Computed values

Crystal & Symmetry & Theory & Result \\
\hline
La6RuGe2 & P-62m & r²SCAN & Ru-site Vzz 1.79 ×10²¹ V/m²; EFG asymmetry parameter η at the Ru site 0.00; Ru quadrupolar coupling constant CQ (absolute value) 19.9 MHz; max. NQR freq. (Ru) 5.97 MHz; Ge-site Vzz -0.65 ×10²¹ V/m²; EFG asymmetry parameter η at the Ge site 0.00 \\
C8H24As6BiN2RbS12 & R-3 & r2SCAN+rVV10 & N-site Vzz -0.45 ×10²¹ V/m²; EFG asymmetry parameter η at the N site 0.00; N quadrupolar coupling constant CQ (absolute value) 0.221 MHz; max. NQR freq. (N) 0.166 MHz \\
SrCaGa2Al2 & P-3m1 & r²SCAN & Sr-site Vzz -0.62 ×10²¹ V/m²; EFG asymmetry parameter η at the Sr site 0.00; Sr quadrupolar coupling constant CQ (absolute value) 4.54 MHz; max. NQR freq. (Sr) 0.757 MHz; Ca-site Vzz 0.00 ×10²¹ V/m²; Ga-site Vzz 6.59 ×10²¹ V/m² \\
ThIrBC & P4/nmm & r²SCAN & Th-site Vzz -13.0 ×10²¹ V/m²; EFG asymmetry parameter η at the Th site 0.00; Th quadrupolar coupling constant CQ (absolute value) 977 MHz; max. NQR freq. (Th) 293 MHz; B-site Vzz -1.31 ×10²¹ V/m²; EFG asymmetry parameter η at the B site 0.00 \\
RhCuGe & P4/nmm & r²SCAN & Ge-site Vzz -0.18 ×10²¹ V/m²; EFG asymmetry parameter η at the Ge site 0.00; Ge quadrupolar coupling constant CQ (absolute value) 0.874 MHz; max. NQR freq. (Ge) 0.146 MHz \\
Pd2Au5Zn5 & C2/m & r²SCAN & Pd-site Vzz -1.93 ×10²¹ V/m²; EFG asymmetry parameter η at the Pd site 0.56; Pd quadrupolar coupling constant CQ (absolute value) 30.8 MHz; max. NQR freq. (Pd) 8.76 MHz \\
MnFe2Ru & I4/mmm & r²SCAN & Mn-site Vzz 2.25 ×10²¹ V/m²; EFG asymmetry parameter η at the Mn site 0.00; Mn quadrupolar coupling constant CQ (absolute value) 18.0 MHz; max. NQR freq. (Mn) 5.40 MHz; Fe-site Vzz 2.32 ×10²¹ V/m²; EFG asymmetry parameter η at the Fe site 0.00 \\
CsNpSeS & P-3m1 & r2SCAN+rVV10 & S-site Vzz 0.30 ×10²¹ V/m²; EFG asymmetry parameter η at the S site 0.00; S quadrupolar coupling constant CQ (absolute value) 0.507 MHz; max. NQR freq. (S) 0.254 MHz \\